{"compound": "rhombohedral ordered Mg₀.₅Zn₀.₅Te₀.₅S₀.₅", "space_group": "R3m", "method": "an optimally tuned hybrid with spin-orbit coupling", "calculated energy band gap [eV]": 2.74}
{"compound": "cubic Pb₂YSbO₆", "space_group": "Fm3̄m", "method": "r2SCAN meta-GGA", "total magnetic moment per atom [μB per atom]": 0.00}